DFT results

[RPBE + harmonic transition-state theory on rescaled r2SCAN geometries and vibrations] additional O atom in a-Ta4N, without quantum tunnelling, averaged across cells (remark: not checked against measurements; a most stable site has a host atom moved to another place, and a lower one may have been missed; for H in metallic glasses such barriers are mostly above the measured ones; a learned potential made the glass; may be off by several orders of magnitude): log10 of the diffusivity in m²/s (25 °C) = -37.9, log10 of the diffusivity in m²/s (100 °C) = -31.6, log10 of the diffusivity in m²/s (400 °C) = -20.5
[PBEsol + harmonic transition-state theory on rescaled r2SCAN geometries and vibrations] trinickel aluminide (space group Pm-3m), diffusion of interstitial F (remark: not checked against measurements; run without spin, though r2SCAN would give the crystal moments; most of the impurity would be trapped at vacancies, so a measured diffusivity would be lower): log10 of the diffusivity in m²/s (100 °C) = -11.3, log10 of the diffusivity in m²/s (400 °C) = -9.2, log10 of the diffusivity in m²/s (800 °C) = -8.3, activation energy of diffusion (Arrhenius slope at 400 °C) = 0.33 eV, log10 of the diffusion prefactor D0 in m²/s (400 °C) = -6.7
[r2SCAN+rVV10 + harmonic transition-state theory on rescaled r2SCAN geometries and vibrations] CoAl (space group Pm-3m), Cl migration by the interstitial mechanism (remark: not checked against measurements; run without spin, though r2SCAN would give the crystal moments; the small cell strains the interstitial, raising its energy; the small cell strains the saddle, raising its energy; most of the impurity would be trapped at vacancies, so a measured diffusivity would be lower): log10 of the diffusivity in m²/s (100 °C) = -11.1, log10 of the diffusivity in m²/s (400 °C) = -9.3, log10 of the diffusivity in m²/s (800 °C) = -8.4, activation energy of diffusion (Arrhenius slope at 400 °C) = 0.31 eV, log10 of the diffusion prefactor D0 in m²/s (400 °C) = -7.0
[RPBE + harmonic transition-state theory on rescaled r2SCAN geometries and vibrations] Ti2N (space group P42/mnm), C migration by the interstitial mechanism, at rest C takes a site of N and pushes that atom out, in the slowest direction, within the (001) plane (remark: not checked against measurements; the lowest interstitial has a host atom off its site, which may take a high barrier to reach; in the undisturbed crystal it would dissolve less, bind to vacancies much more strongly and perhaps move faster; reaching this path from the most stable site may cost more): log10 of the diffusivity in m²/s (100 °C) = -43.9, log10 of the diffusivity in m²/s (400 °C) = -27.6, log10 of the diffusivity in m²/s (800 °C) = -20.1, activation energy of diffusion (Arrhenius slope at 400 °C) = 2.69 eV, log10 of the diffusion prefactor D0 in m²/s (400 °C) = -7.4
[RPBE + harmonic transition-state theory on rescaled r2SCAN geometries and vibrations] Ru2Al3 (space group I4/mmm), diffusion of interstitial Cl, direction of minimum diffusion coefficient: [001] (remark: not checked against measurements; most of the impurity would be trapped at vacancies, so a measured diffusivity would be lower; reaching this path from the most stable site may cost more): log10 of the diffusivity in m²/s (100 °C) = -39.0, log10 of the diffusivity in m²/s (400 °C) = -24.1, log10 of the diffusivity in m²/s (800 °C) = -17.3, activation energy of diffusion (Arrhenius slope at 400 °C) = 2.46 eV, log10 of the diffusion prefactor D0 in m²/s (400 °C) = -5.7
[r2SCAN+rVV10 + harmonic transition-state theory on rescaled r2SCAN geometries and vibrations] titanium monosilicide (space group Pnma), diffusion of interstitial C, direction of minimum diffusion coefficient: [001] (remark: not checked against measurements; reaching this path from the most stable site may cost more): log10 of the diffusivity in m²/s (100 °C) = -30.5, log10 of the diffusivity in m²/s (400 °C) = -19.7, log10 of the diffusivity in m²/s (800 °C) = -14.6, activation energy of diffusion (Arrhenius slope at 400 °C) = 1.81 eV, log10 of the diffusion prefactor D0 in m²/s (400 °C) = -6.2
[r2SCAN + harmonic transition-state theory] ruthenium dioxide (space group P42/mnm), diffusion of interstitial H, tunneling neglected, along the fastest direction [001] (remark: not checked against measurements; run without spin, though r2SCAN would give the crystal moments): log10 of the diffusivity in m²/s (100 °C) = -16.6, log10 of the diffusivity in m²/s (400 °C) = -11.9, log10 of the diffusivity in m²/s (800 °C) = -9.6, activation energy of diffusion (Arrhenius slope at 400 °C) = 0.79 eV, log10 of the diffusion prefactor D0 in m²/s (400 °C) = -5.9
[r2SCAN + harmonic transition-state theory] palladium (space group Fm-3m), diffusion of interstitial N (remark: this method missed its lab check on diffusivities; run without spin, though r2SCAN would give the crystal moments): log10 of the diffusivity in m²/s (100 °C) = -19.7, log10 of the diffusivity in m²/s (400 °C) = -13.9, log10 of the diffusivity in m²/s (800 °C) = -11.2, activation energy of diffusion (Arrhenius slope at 400 °C) = 0.97 eV, log10 of the diffusion prefactor D0 in m²/s (400 °C) = -6.6
[PBEsol + harmonic transition-state theory on rescaled r2SCAN geometries and vibrations] RuAl (space group Pm-3m), N migration by the interstitial mechanism (remark: not checked against measurements): log10 of the diffusivity in m²/s (100 °C) = -30.9, log10 of the diffusivity in m²/s (400 °C) = -20.0, log10 of the diffusivity in m²/s (800 °C) = -14.9, activation energy of diffusion (Arrhenius slope at 400 °C) = 1.82 eV, log10 of the diffusion prefactor D0 in m²/s (400 °C) = -6.3
[r2SCAN+rVV10 + harmonic transition-state theory on rescaled r2SCAN geometries and vibrations] titanium aluminide (space group P4/mmm), diffusion of interstitial N, direction of minimum diffusion coefficient: [001] (remark: not checked against measurements; run without spin, though r2SCAN would give the crystal moments; reaching this path from the most stable site may cost more): log10 of the diffusivity in m²/s (100 °C) = -39.2, log10 of the diffusivity in m²/s (400 °C) = -24.2, log10 of the diffusivity in m²/s (800 °C) = -17.3, activation energy of diffusion (Arrhenius slope at 400 °C) = 2.50 eV, log10 of the diffusion prefactor D0 in m²/s (400 °C) = -5.5
[r2SCAN + harmonic transition-state theory] tantalum nitride (space group P-6m2), diffusion of interstitial B, direction of highest diffusivity, parallel to the (001) plane, at equilibrium B replaces one N and pushes it off its site (remark: not checked against measurements; the path seems to pass a lower site, so the real barrier is higher; most of the impurity would be trapped at vacancies, so a measured diffusivity would be lower; reaching this path from the most stable site may cost more): log10 of the diffusivity in m²/s (100 °C) = -15.0, log10 of the diffusivity in m²/s (400 °C) = -11.3, log10 of the diffusivity in m²/s (800 °C) = -9.7, activation energy of diffusion (Arrhenius slope at 400 °C) = 0.60 eV, log10 of the diffusion prefactor D0 in m²/s (400 °C) = -6.8
[r2SCAN + harmonic transition-state theory] palladium silicide (space group P-62m), diffusion of interstitial H, [001] direction, where diffusion is slowest, tunnelling not included (remark: not checked against measurements): log10 of the diffusivity in m²/s (100 °C) = -12.8, log10 of the diffusivity in m²/s (400 °C) = -10.2, log10 of the diffusivity in m²/s (800 °C) = -9.0, activation energy of diffusion (Arrhenius slope at 400 °C) = 0.43 eV, log10 of the diffusion prefactor D0 in m²/s (400 °C) = -6.9